Q: What does DFT-PBEsol give for the (100) facet of CoAu8 in #139 (17.4-Å-thick slab) (remark: not the ground state)?
A: The maximum local spin moment is 1.891 μ_B.

Q: What does DD-PBE0 give for a Te-on-Cu substitution (Te(Cu)) in rhombohedral ScCuO2 (1 out of 7)?
A: The calculated energy gap between occupied and unoccupied states is 0.000 eV.